DFT results

At the r²SCAN level, an O atom (bonded to 1 In and 2 Ga; 2.70 Å from the defect) at interstitial H (charge +1; as a hydroxyl; nearest metals Ga at 2.5 Å, Zn at 2.7 Å, In at 2.9 Å, Ga at 3.0 Å and In at 3.0 Å) in low-density non-crystalline InGaZnO<sub>4</sub> (mass density 5.24 g/cm³) (remark: such values missed their lab check; a learned potential made the glass) shows a C_Q(¹⁷O) of 5.76 MHz and a quadrupolar asymmetry of 0.44.
According to HSE06-D3(BJ)//r2SCAN+rVV10, the etch step (*O)2SiF2 + HCl(g) + NH3(g) → (*O)SiClF2 + *OH + NH3(g) (HCl breaking the Si-O back bond, with NH3 as the proton's relay; once the site has reacted with 1 HF) on α-cristobalite SiO2(101) with 4.9 single silanols per nm² (1.63 nm² cell) has a calculated electronic band gap of the thin slab prior to the step, with surface states included of 7.72 eV, a position of the slab's highest filled level prior to reaction, with the vacuum level set to zero of -9.16 eV, a lowest unoccupied level of the slab relative to the vacuum level before reaction of -1.44 eV, a calculated thin-slab E<sub>gap</sub> incl. surface states after reaction and desorption of any volatile product of 7.51 eV, a vacuum-aligned highest occupied level of the product slab, free of gaseous products of -8.84 eV and a slab LUMO energy vs. vacuum after reaction, with any gas-phase product removed of -1.33 eV.